First-principles data

* CuIn3La3Pt2 (space group P-62m, #189): v2-sregTM calculated band gap 0.0 eV
* Br5Cd2ClCs2 (space group I4/mmm, #139): LAK volume 34 Å³/atom